| formula | system | functional | remark | passivation reaction energy (negative if exothermic) exchanging atoms with H2 molecules and O2 molecules at a Fermi level at mid-gap of Si [eV] | passivation reaction energy (negative if exothermic) from H2O (Fermi level at mid-gap of Si) [eV] |
|---|---|---|---|---|---|
| O vacancy with added H and OH near the interface of SiO2 on Si(001) (model 3) | 0.4 Å into the amorphous SiO2 from interface 1 | HISS | one site in one model; a lower structure may be missing; its depth differs with its charge; not checked against measurements | -4.15 | -1.40 |